First-principles data

We ran PBEsol+SOC on CoPtAl2 (space group P21) (remark: doubtful: it includes the strain energy of another functional's geometry) and found that its energy of mixing from PtAl and CoAl in the P213 structure is 22.70 meV/atom.